{"compound": "MgZnSnO4", "space_group": "Cm", "system": "F substituting for O (site 5 of 6), 1 in 16", "method": "DFT-r2SCAN", "unit-cell parameter a [angstrom]": 10.63, "b lattice parameter [angstrom]": 6.087, "c [angstrom]": 6.178, "average bond length at the dopant site (4 nearest neighbors) [angstrom]": 2.234, "relative change in volume per atom [%]": 2.313}
{"compound": "CeAl2Ge2", "space_group": "P-3m1", "method": "DFT-r2SCAN", "mean atomic volume [Å^3/atom]": 22}
{"compound": "IrRhNi2", "space_group": "I-4m2", "method": "SevenNet-0 (machine-learned potential)", "K0 [GPa]": 278}
{"compound": "Pt8Ni", "space_group": "I4/mmm", "system": "(001) facet, 3.9 Å film", "method": "DFT-PBEsol", "density of electronic states g(E) within roughly 0.2 eV on either side of the Fermi level [states/eV per atom]": 1.562, "spin polarization around the Fermi energy [%]": -8.16, "largest local magnetic moment (spin contribution) [μ_B]": 0.872}
{"compound": "antifluorite Li2S", "space_group": "Fm-3m", "system": "neutral Li vacancy, 48-atom cell, S-rich", "method": "PET-OMat-S (machine-learned potential)", "formation energy [eV]": 0.5}
{"compound": "Zr2V3Pt", "space_group": "P6_3/mmc", "method": "DFT-r2SCAN", "unit-cell parameter a [angstrom]": 5.122, "c [angstrom]": 8.762, "mass density [g/cm^3]": 8.847, "average distance from each atom to its closest neighbor [angstrom]": 2.679, "minimum atomic pair distance r_min [angstrom]": 2.464}
{"compound": "ordered CdS0.5Se0.5", "space_group": "Cm", "system": "neutral Cd vacancy (site 2 of 4), 32-atom cell", "method": "DFT-r2SCAN", "average outward movement of the atoms coordinating the defect site [angstrom]": -0.050, "maximum displacement of a host atom from its unrelaxed position [angstrom]": 0.201}
{"compound": "Li2MgZnN2", "space_group": "R3m", "system": "(11-20) surface, 5.2 Å film", "method": "DFT-HSE06", "EA [eV]": 2.7}
{"compound": "Ir3Rh3Pt", "space_group": "R-3", "system": "(10-11) surface, 11.2 Å film", "method": "r2SCAN+SOC", "electron work function [eV]": 4.8}
{"compound": "Ru2AuAl3", "system": "(110) film, about 11 Å thick (on the ordered crystal's own axes), with Ga for the outermost Al", "method": "DFT-PBEsol", "density of electronic states g(E) within roughly 0.2 eV on either side of the Fermi level [states/eV per atom]": 0.377}
{"compound": "Sc4PdAu2Ga", "space_group": "R-3m", "system": "In-on-Ga substitution, 1 in 4", "method": "WC", "density of electronic states g(E) within roughly 0.4 eV on either side of the Fermi level [states/eV per atom]": 0.773}
{"compound": "ScTiAl6", "space_group": "P4/mmm", "system": "neutral Sc antisite on the Al site (next to 8 Al and 4 Ti), 32-atom cell", "method": "DFT-PBEsol", "density of electronic states g(E) within roughly 0.4 eV on either side of the Fermi level [states/eV per atom]": 0.448}
{"compound": "Ta2NbVO10", "space_group": "Amm2", "system": "Mo substituting for Ta (site 1 of 2), 1 in 4", "method": "OFR2", "calculated largest Eg near the Fermi energy [eV]": 1.486, "calculated energy of the lowest unoccupied state relative to the highest occupied state [eV]": 0.215}
{"compound": "Al", "space_group": "I4/mmm", "system": "substitutional Ru, 6.25% Ru", "method": "DFT-r2SCAN", "density of electronic states g(E) within roughly 0.4 eV on either side of the Fermi level [states/eV per atom]": 0.421}
{"compound": "Cs2Ba3Cu2Sb2S10", "space_group": "P-1", "system": "Sn substituting for Sb, 1 in 4", "method": "DFT-HSE06", "calculated largest Eg near the Fermi energy [eV]": 1.808, "calculated energy of the lowest unoccupied state relative to the highest occupied state [eV]": 0.387, "net μ_spin per cell [μ_B]": 1, "largest local magnetic moment (spin contribution) [μ_B]": 0.176}
{"compound": "TiTa5W6", "space_group": "Immm", "system": "(001) facet, 13.6 Å film", "method": "r2SCAN+SOC", "surface energy γ [J/m²]": 3.0}
{"compound": "Ca3Cu4Si2", "space_group": "C2/m", "system": "neutral interstitial Si, 27-atom cell, from the pure elements", "method": "DFT-HSE06", "remark": "doubtful: it includes the strain energy of another functional's geometry", "formation energy [eV]": 0.1}
{"compound": "AgCu2PS4", "space_group": "Pmn2_1", "system": "Ni-on-Ag substitution, 1 in 4", "method": "vdW-DF-C09", "remark": "doubtful: it includes the strain energy of another functional's geometry", "substitution energy [eV]": 0.3}
{"compound": "FeSi-type PdGa", "method": "r2SCAN+D3(BJ)-ATM", "density of electronic states g(E) within roughly 0.2 eV on either side of the Fermi level [states/eV per atom]": 0.260}
{"compound": "Ru4Ir4Ni", "space_group": "I4/mmm", "system": "(001) facet, 3.8 Å film", "method": "DFT-HSE06", "density of electronic states g(E) within roughly 0.2 eV on either side of the Fermi level [states/eV per atom]": 1.213}
{"compound": "ordered LiBa0.5Sr0.5Bi", "space_group": "P-3m1", "method": "DFT-HSE06", "mean atomic volume [Å^3/atom]": 31}
{"compound": "Ba5Pb3O8", "space_group": "I4mm", "method": "r2SCAN+D3(BJ)", "formation enthalpy [eV atom⁻¹]": -2.2}
{"compound": "SrReF6", "space_group": "Fm-3m", "method": "DFT-r2SCAN", "calculated band gap [eV]": 2.6}
{"compound": "Ti6CuRhPt4", "space_group": "I4/mmm", "method": "vdW-DF3-opt1", "formation enthalpy [eV atom⁻¹]": -0.8}
{"compound": "ScRu3Sn2", "space_group": "P-3m1", "method": "DFT-PBEsol", "density of electronic states g(E) within roughly 0.4 eV on either side of the Fermi level [states/eV per atom]": 0.504, "G_VRH [GPa]": 101.0, "Young's modulus (Voigt–Reuss–Hill average) [GPa]": 258.0, "elastic constant C11 [GPa]": 329.8, "elastic constant C12 [GPa]": 128.2, "elastic constant C13 [GPa]": 122.5}
{"compound": "Nb2MoRu", "space_group": "P4/mmm", "method": "HSE12s", "density of electronic states g(E) within roughly 0.4 eV on either side of the Fermi level [states/eV per atom]": 0.317}
{"compound": "A15 W", "system": "substitutional Sn (14-fold site), 1 in 32", "method": "DFT-PBEsol", "density of electronic states g(E) within roughly 0.4 eV on either side of the Fermi level [states/eV per atom]": 0.481}
{"compound": "CaZn2Al2", "space_group": "Cmme", "method": "DFT-r2SCAN", "unit-cell parameter a [angstrom]": 5.892, "b lattice parameter [angstrom]": 5.899, "c [angstrom]": 11.06}
{"compound": "Sn2Ge7Si3", "space_group": "Cm", "method": "GFN1-xTB (tight binding)", "G_VRH [GPa]": 31.03, "Young's modulus (Voigt–Reuss–Hill average) [GPa]": 80.43, "νH": 0.296, "theoretical Vickers hardness (Hv, empirical model) [GPa]": 4.685}
{"compound": "PbSnSe2", "space_group": "R3m", "system": "two-dimensional (2D) nanosheet, 3 layers", "method": "rVV10", "calculated band gap [eV]": 0.0}
{"compound": "Ba2Nb5O9", "space_group": "P4/mmm", "system": "Ru-on-Nb substitution (5-fold site), 1 in 10", "method": "DFT-HSE06", "substitution energy [eV]": 2.7}
{"compound": "W2MoSe2Te4", "space_group": "P3m1", "system": "neutral W vacancy (next to 6 Se), 36-atom cell", "method": "r2SCAN+rVV10", "remark": "doubtful: the moment doesn't fit the electron count, so bands are partly filled on this k-mesh", "net μ_spin per cell [μ_B]": 1.558, "largest local magnetic moment (spin contribution) [μ_B]": 0.323}